Simulation summary

Calculations on tetragonal intermetallic MgFePd₄Ga₂ in P4/mmm with r2SCAN yield an average Mg Bader charge of 1.61 e, an average Fe Bader charge of 0.72 e, an average Pd Bader charge of -0.79 e and an average Ga Bader charge of 0.41 e.